HSE06 gives Cr at the Ta position in Ta2O5 (Cmmm, No. 65) (1 in 8) a calculated max. energy gap near EF of 2.415 eV, a calculated energy separation between the highest filled and lowest empty states of 2.415 eV, a total spin moment ms of the cell of 1 μ_B and a largest atomic spin magnetic moment of 1.005 μ_B. Experimentally, undoped Ta2O5 (phase not stated) has a band gap of 3.9 eV.
PET-OMat-S (machine-learned potential) gives Fe5CoPt4 (110) (Pmmm, No. 47) (8.6 Å film) a surface formation energy of 1.81 J/m².
HSE06 gives AuGa (11-20) (P6_3/mmc, No. 194) (5.8 Å film) a vacuum work function of 4.33 eV.
HSE06 predicts that the neutral C interstitial in CaBi (P4/mmm, No. 123) (32-atom cell) (remark: doubtful) has a near-Fermi-level density of states (DOS, window half-width ≈ 0.4 eV) of 0.300 states/eV per atom.